Simulation summary

Q: What does r2SCAN give for SrCa$_{2}$Te$_{3}$O$_{9}$ (P2$_{1}$) (remark: signs depend on the cell's orientation)?
A: The linear electro-optic coefficient r$_{32}$ is -3.00 pm/V, the linear electro-optic coefficient r$_{22}$ is -1.70 pm/V, the linear electro-optic coefficient r$_{43}$ is -1.59 pm/V, the linear electro-optic coefficient r$_{63}$ is 1.09 pm/V, the linear electro-optic coefficient r$_{52}$ is 0.67 pm/V and the linear electro-optic coefficient r$_{61}$ is -0.61 pm/V.